Calculated properties

monoclinic InGaZnO4 [P2/m], Ir atom occupying a Ga lattice site, ordered cation arrangement, net magnetization 1 μB (q = +1), 2 μB (q = 0) by DFT (r2SCAN) (remark: such barriers missed their lab check, and real ones can be far lower) → classical electron trapping barrier from configuration-coordinate potential energy curves, defect charge +1 before capture 0.10 eV, classical barrier for hole capture at charge state 0 (configuration-coordinate diagram) 0.05 eV